Simulation summary

Within GGA-PBE, Co2NiSiGe (P3m1) (remark: doubtful: it includes the strain energy of another functional's geometry) is found to have an E_f of -0.30 eV atom⁻¹.
Within GGA-PBE, the (1 0 0) face of Mo2Nb (Fmmm) (6.4 Å thin film) is found to have an avg. NN distance r_NN of 2.615 angstrom, a film thickness (nucleus to nucleus) of 4.857 angstrom and a shortest interatomic distance of 2.573 angstrom.
Within PET-OMat-S (machine-learned potential), the (1 0 1) face of Co2CaAs2 (I4/mmm) (3.7 Å thin film) is found to have a surface formation energy of 0.86 J/m^2.
Within GGA-PBEsol, the (1 1 0) face of rock-salt lutetium monosulfide (Fm-3m) (7.5 Å thin film) is found to have a surface formation energy of 1.20 J/m^2.